r²SCAN+D3(BJ)+SOC gives a Sb dopant on a Te site (SbTe) (site 3 of 8) in HfZr$_{2}$PtTe$_{8}$ (hafnium zirconium platinum telluride) (P3m1, No. 156) (1 in 32) an electronic density of states near the Fermi level (within about 0.4 eV) of 0.243 states/eV per atom.
rVV10 gives TiSnNbS$_{6}$ (titanium tin niobium sulfide) (Cm, No. 8) an electronic density of states near the Fermi level (within about 0.4 eV) of 0.368 states/eV per atom.
r²SCAN gives Ag$_{5}$F$_{6}$ (silver fluoride) (C2/m, No. 12) an electronic density of states near the Fermi level (within about 0.4 eV) of 0.432 states/eV per atom.
TM gives Zr3Co2Zn (P4/mmm) an electronic density of states near the Fermi level (within about 0.4 eV) of 0.957 states/eV per atom.
r²SCAN gives Sc$_{3}$BiC (scandium bismuth carbide) (R-3m, No. 166) an electronic density of states near the Fermi level (within about 0.4 eV) of 0.654 states/eV per atom.
r²SCAN gives diplatinum silicide (P31m, No. 157) an electronic density of states near the Fermi level (within about 0.4 eV) of 0.203 states/eV per atom.
r²SCAN gives a B dopant on a C site (BC) in Zr$_{8}$C$_{3}$N$_{4}$O (R-3m, No. 166) (1 in 6) an electronic density of states near the Fermi level (within about 0.4 eV) of 0.256 states/eV per atom.
HSE06 gives a neutral Mo-on-Sn antisite in V3Mo3Sn2 (R32) (32-atom cell) an electronic density of states near the Fermi level (within about 0.4 eV) of 0.406 states/eV per atom.